At the DFT-PBEsol level, a (11-20) slab of trigonal W2RuNi2Si4 (No. 156) (thickness t = 7.8 Å) shows a calculated bandgap energy of 0.00 eV.
At the DFT-HSE06 level, ZrTaW4 (P63mc) shows an electronic density of states near the Fermi level (within about 0.4 eV) of 0.410 states/eV per atom and a TaW2–ZrW2 mixing energy (P63/mmc endmembers as reference) of -15.48 meV atom⁻¹.